First-principles data

PBEsol on HSE06 geometries predicts that a complex of a Hf atom occupying a Zr lattice site and a Cl atom occupying an O lattice site (HfZr–ClO) in monoclinic ZrO$_2$ (charge 0, spin 1/2, on the O site with 3 Zr at a mean 2.09 Å, about C1 symmetry, nucleus: Zr with 6 O at 2.10 to 2.27 Å and 1 Cl at 2.44 Å, with the most spin) has a spin-up minus spin-down electron count in the atom's Voronoi cell of 0.291 electrons.